RPBE on rescaled rev-vdW-DF2 geometries gives subsurface interstitial O under the Si/Ti-terminated C54-TiSi2(131) surface (axes a < b < c, 1.4 O atoms/nm², most stable site 2.15 to 4.3 Å deep) (remark: the same calculation in rev-vdW-DF2 missed its lab check on pure metals) an absorption energy (μ_O = E(H$_{2}$O) − E(H$_{2}$), gas-phase references, exothermic negative) of 1.37 eV and an energy relative to the O adatom of 2.90 eV.
HSE06 ΔSCF on r2SCAN+rVV10 geometries predicts that a Ta atom (bonded to 5 N, and to O of the surface) of intact adsorbed Ta(NMe2)5 on amorphous HfO2 with 6.7 OH per nm² (coverage 0.84 per nm²) (remark: not checked against measurements; one small patch, and a learned potential made the glass; a bond of the surface opens; less sure for a transition metal in a compound) has a core-level shift ΔE$_{B}$ of Ta 4f7/2 referenced to Ta bonded to 5 N in isolated PDMAT molecules of 0.09 eV.
harmonic transition-state theory on optB88-vdW//rev-vdW-DF2 gives SiClI$_{3}$(ads) → SiClI$_{2}$(ads) + I(ads) on HfSi(210) (Si termination, b < c < a setting) (remark: the same calculation in rev-vdW-DF2 missed its lab check on barriers; it probably has a faster way to split) a log₁₀(k_−1/s⁻¹), reverse step, per site with θ = 1 for each reacting adsorbate, T = 300 °C of 6.8 and a log10 γ at 300 °C, γ = reaction probability per gas-surface collision of 0.0.
RPBE on r2SCAN geometries predicts that Nb-site Mn in columbium carbide (Fm-3m) (remark: not checked against measurements; the ideal crystal is unstable in this method) has a Mn impurity formation energy, referenced to bulk Mn and bulk Nb of 2.27 eV.
r²SCAN predicts that a Zn atom (bonded to 5 O; 3.34 Å from the defect) at an O vacancy (charge 0; the missing O was bonded to 3 In; nearest metals In at 1.7 Å, In at 2.3 Å, In at 2.5 Å, In at 3.0 Å and In at 3.2 Å) in amorphous In-Zn oxide (In:Zn = 2:1) (remark: not checked against measurements; a learned potential made the glass; the structure isn't a minimum in HSE06; with the core hole its sign may differ) has a Zn 1s XPS binding energy shift (initial-state approximation) referenced to the mean of all Zn sites in the defect-free film of 0.14 eV and an initial-state Zn 1s core-level shift (CLS) from the same atom's binding energy in the pristine structure of 0.04 eV.
RPBE predicts that the vacancy-N pair ($\mathrm{V_{C}}$–$\mathrm{N_{C}}$) in B1 tantalum(IV) carbide (lowest-energy structure on the migration pathway) (remark: a rival form or path lies close; not checked against measurements) has a relaxation volume of -2.2 Å3.
r²SCAN gives the S-C pair ($\mathrm{S_{O}}$–$\mathrm{C_{O}}$) in alpha-quartz silicon(IV) oxide (lowest-energy configuration for each charge state) (remark: not checked against measurements) a V$_{rel}$ (q = 0) of 14.5 Å3, a slope of the defect formation energy versus biaxial strain in the (001) plane (tensile positive) for charge state 0 of -33 meV/%, a strain derivative of the defect formation energy for uniaxial stress along [100] (tensile strain positive), charge state 0, minimum over defect orientations of -68 meV/% and a strain derivative of the defect formation energy for uniaxial stress along [100] (tensile strain positive), charge state 0, maximum over defect orientations of 17 meV/%.
r2SCAN+rVV10 predicts that an unsupported 8-cation-layer (011) slab cleaved from ferroelectric o-ZrO$_{2}$ (Pca21) (polar axis [001], 3 added O (peroxo) per side per 38 Å² cell) (remark: not checked against measurements; includes the effect of the field from its faces' net charge) has an excess stress per surface in the direction of the 5.27 Å cell edge (positive values tensile) of -2.10 N/m, an excess stress per surface transverse to the 5.27 Å cell edge (positive values tensile) of -1.35 N/m and an abs. excess shear stress (per face, along the 5.27 Å cell axis) of 0.97 N/m.
ωB97X-D3(BJ) predicts that the transition state for the gas-phase protolysis reaction GeCl$_{4}$ + (CH$_{3}$)$_{3}$CNH$_{2}$ → GeCl$_{3}$NHC(CH$_{3}$)$_{3}$ + HCl (via the spin-singlet route) has a forming H–Cl bond length of 1.74 Å and a forming-bond H-Cl Mayer BO of 0.42.
r²SCAN predicts that an unsupported 0.44-nm-thick nanosheet with (101) faces, made of zirconium trialuminide (I4/mmm) (D0_23, 9 layers, both faces aluminum-terminated, cutting plane 0.49 Å above the next aluminum layer) (remark: the relaxation wasn't fully converged; magnetic here, unlike the bulk, perhaps spuriously) has a relaxed interlayer spacing d_1,2 (layers numbered from the top) of 0.612 Å, a relaxed interlayer spacing d_2,3 (layers numbered from the top) of 0.131 Å and a relaxed interlayer spacing d_3,4 (layers numbered from the top) of 0.009 Å.
LAK with a full core hole on r2SCAN geometries gives an O atom (neighbours Ga at 1.85 Å (which has 4 O), Ga at 1.87 Å (4 O), Ga at 1.91 Å (4 O); 2.35 Å from the defect) at an O vacancy (charge +2; the missing O was bonded to 4 Ga; nearest metals Ga at 2.1 Å, Ga at 2.1 Å, Ga at 2.1 Å, Ga at 2.2 Å and Ga at 3.3 Å) in In-Ga-O in the amorphous phase (In:Ga at. ratio 1:2) (convolved with a 1 eV broadening function, energies calibrated on the observed peak of ZnO) (remark: such values missed their lab check; a learned potential made the glass) a leading-edge position of the O K-edge XAS at σ$_{abs}$ = 0.25 Mb of 532.69 eV, a center of gravity of the O K-edge absorption from 528 to 548 eV of 538.96 eV, an energy position of peak 1 of 4 in the O K-edge X-ray absorption near-edge structure of 533.9 eV, an O K-edge NEXAFS peak energy (2nd peak out of 4) of 536.0 eV, an energy position of peak 3 of 4 in the O K-edge absorption spectrum of 539.2 eV and an O K-edge NEXAFS peak position (4th of 4) of 542.0 eV.
ωB97M-V/C-PCM//B3LYP-D4 predicts that the aqueous cleavage of the Si-N bond of SiF3-NHSiF3 (a cluster model of silicon nitride) by water (helped by H3PO4) (3 further explicit waters, etchant at 1 mol/L, an alternative to the lowest path found, associative path) (remark: this method missed its lab check; rough, as a constrained structure stands in for a saddle; ωB97M-V's Si-N barriers are far below those from measured etch rates) has a Δ‡G at 25 °C (greatest increase from the reactants or any preceding local minimum) of 43.4 kJ/mol.
HSE06 gives an N atom (bonded to 1 H at 1.02 Å, 1 Si at 1.71 Å and 1 Ga at 1.89 Å; 3.9 Å from the defect's centre; 1.2 Å into the amorphous Si3N4 from the interface at the metal face (0001) of Al0.25Ga0.75N) at interstitial H (charge -1; 0.9 Å into the amorphous Si3N4 from the interface at the metal face (0001) of Al0.25Ga0.75N) in a stack of Si$_{3}$N$_{4}$/Al$_{0.25}$Ga$_{0.75}$N (polar faces) (remark: one small model of the interface; a bond of the stack has broken) an IAO partial charge on N in the ground state of -1.00 e.
PBE0-D3(BJ)//ωB97X-D3(BJ) predicts that the gas-phase dissociative electron attachment e⁻ + TaO(OH)(OtBu)2 → Ta(OH)(OtBu)2 + O⁻ (remark: not checked against measurements) has a thermodynamic threshold energy at 0 K of 6.57 eV.
r2SCAN on r2SCAN+rVV10 geometries predicts that an O atom (in CHO2; bonded to C, and to 2 La of the surface; accepting an H bond from O) of the adsorbed product of the step OH* + HCOOH → O2CH* + H2O on (0001)-oriented hexagonal La$_{2}$O$_{3}$ with a hydroxylated surface carrying 10.0 OH sites per nm² (adsorption density 0.83 nm⁻²) (remark: one of several forms of this termination; the surface is metastable, as it has a lower form; the product may have lower forms; a little less sure, as it converged slowly) has a Bader charge on core-ionised O, counting the hole's positive charge of -0.75 e and a Bader electrons gained by the adsorbate upon core-hole creation (overestimates the charge transfer) of 0.16.
transition-state theory on r2SCAN+rVV10 predicts that a Ti monomer at a close-packed step on Ag(100) (remark: this method missed its lab check on barriers; the adatom is metastable, as it's lower once it enters or rearranges the surface; the prefactor is assumed, and may be tenfold off) has a per-path rate constant for interlayer exchange down the step at 25 °C of 1.4e+07 s⁻¹, a per-path rate constant for interlayer exchange down the step at 100 °C of 1.8e+08 s⁻¹, a per-path rate constant for interlayer exchange down the step at 250 °C of 3.2e+09 s⁻¹ and a per-path rate constant for interlayer exchange down the step at 400 °C of 1.6e+10 s⁻¹.